We ran vdW-DF-cx on Y2Pd2Pb in P4/mbm, No. 127 and found that its formation energy per atom is -0.88 eV atom⁻¹.
When hafnium oxide in P42/nmc, No. 137 is calculated with DFT (PBE), the formation energy per atom is -3.51 eV atom⁻¹. In experiments on HfO2 (monoclinic, P21/c), the formation enthalpy is -1144.7 kJ/mol (298 K).
We ran PBEsol+D3(BJ) on In2GaAl3P3As3 in Cm, No. 8 (remark: doubtful: it includes the strain energy of another functional's geometry) and found that its formation energy per atom is -0.30 eV atom⁻¹.
We ran r2SCAN+rVV10 on thorium diantimonide in P4/nmm, No. 129 (remark: doubtful: it includes the strain energy of another functional's geometry) and found that its formation energy per atom is -0.93 eV atom⁻¹.
When Ag3Cu3Sn2 in Pm, No. 6 is calculated with SevenNet-0 (machine-learned potential), the formation energy per atom is 0.03 eV atom⁻¹.
We ran DFT (PBE) on Y2O3 in R-3c and found that its formation energy per atom is -3.54 eV atom⁻¹. Experiment gives Y2O3 (C) a formation enthalpy of -1905.3 kJ/mol (298 K).
We ran MACE-MPA-0 (machine-learned potential) on In2ScGa3N6 in Cm, No. 8 and found that its formation energy per atom is -0.48 eV atom⁻¹.
We ran PW91 on Cd4ZnSe5 in Cm, No. 8 and found that its formation energy per atom is -0.64 eV atom⁻¹.
When a sheet of SnGeS2TeSe is calculated with DFT (PBEsol) (remark: doubtful: it includes the strain energy of another functional's geometry), the formation energy per atom is -0.18 eV atom⁻¹.
When InGaO3 in R32 is calculated with RPBE+D3, the formation energy per atom is -1.59 eV atom⁻¹.
We ran PBE+rVV10L on a free-standing 2D crystal of Ga4TeSe3 in P2/m, No. 10 (1 ML) (remark: doubtful: it includes the strain energy of another functional's geometry) and found that its formation energy per atom is -0.45 eV atom⁻¹.
We ran r2SCAN+rVV10+SOC on tungsten sulfoselenide in C2/m, No. 12 (remark: doubtful: it includes the strain energy of another functional's geometry) and found that its formation energy per atom is -0.77 eV atom⁻¹.
We ran DFT (PBE) on LaCeB4C4 in P4/m, No. 83 (remark: doubtful: the cells may be in different spin or electronic states, so their differences needn't come from the stated change) and found that its formation energy per atom is -0.48 eV atom⁻¹.
When KSn2SiP3 in Pmc21, No. 26 is calculated with DFT (PBE), the formation energy per atom is -0.20 eV atom⁻¹.
We ran DFT (LDA) on Si3GeN4O2 in P1, No. 1 and found that its formation energy per atom is -1.68 eV atom⁻¹.
When IrCo2Ni in P3m1, No. 156 is calculated with revPBE (remark: doubtful: it includes the strain energy of another functional's geometry), the formation energy per atom is 0.08 eV atom⁻¹.